Formula & Symmetry & Case & Functional & Remark & Specific surface energy [J/m2] \\
\hline
RuZrSi (21-31) & P-62m & - & DFT (PBEsol) & - & 2.51 \\
Fe$_{13}$Tc$_{3}$ (100) & Amm2 & - & DFT (r2SCAN) & - & 2.60 \\
Ce$_{5}$Ge$_{3}$C (10-10) & P6$_{3}$/mcm & - & DFT (r2SCAN) & - & 0.97 \\
In$_{2}$HgCu$_{2}$S$_{5}$ (100) & Cm & - & DFT (r2SCAN) & - & 0.52 \\
Pt$_{3}$BaLi$_{2}$ (20-21) & P6/mmm & - & DFT (r2SCAN) & - & 1.05 \\
Mo$_{2}$Hf (10-11) & P6$_{3}$/mmc & - & DFT (r2SCAN) & - & 2.90 \\
Ga$_{2}$Ca$_{2}$GeO$_{7}$ (10-1) & P2$_{1}$ & - & DFT (r2SCAN) & - & 1.03 \\
Hf3SnN & Cmcm & (130) surface & DFT (LDA) & - & 1.71 \\
Sn$_{8}$Zn$_{7}$HgAs$_{16}$ (110) & I-4 & - & DFT (r2SCAN) & - & 0.75 \\
anti-ThCr2Si2-type Ce$_{2}$BiO$_{2}$ & - & (103)-oriented surface & r2SCAN+rVV10 & - & 0.89 \\
Zr$_{5}$As$_{2}$Te$_{4}$ (0001) & R-3m & - & r2SCAN+D4 & - & 0.14 \\
zinc-blende CdTe & F-43m & (100) surface & r2SCAN+rVV10 & may be polar & 1.30 \\
Al$_{3}$TaZr$_{4}$ (411) & I4/mcm & - & DFT (r2SCAN) & - & 1.95 \\
Sr$_{3}$LaC$_{2}$N$_{4}$F$_{5}$ (001) & P1 & - & r2SCAN+rVV10 & - & 0.67 \\
RbBiZnTe3 & Cmcm & (021) surface & r2SCAN+rVV10 & - & 0.34 \\
Au$_{3}$Ag$_{3}$Li (10-10) & P6$_{3}$/m & - & DFT (r2SCAN) & - & 0.95 \\
thorium dicarbide (100) & I4/mmm & - & r2SCAN+rVV10 & - & 1.66 \\
In$_{2}$AgI$_{3}$ (110) & Pnma & - & r2SCAN+rVV10 & perhaps lowered by a distortion & 0.23 \\
defect chalcopyrite zinc gallium sulfide (103) & - & - & DFT (r2SCAN) & - & 0.67 \\
thorium (111) & Fm-3m & - & r2SCAN+rVV10 & - & 1.34 \\
Ti$_{2}$HfN$_{2}$ (010) & Immm & - & r2SCAN+rVV10 & - & 2.20 \\
Au$_{6}$PtBa$_{12}$ (111) & Im-3 & - & DFT (r2SCAN) & - & 0.31 \\
hcp thulium (20-21) & - & - & DFT (r2SCAN) & - & 1.15 \\
Mg$_{4}$GeN$_{4}$ (10-1) & P-1 & - & DFT (r2SCAN) & - & 1.50 \\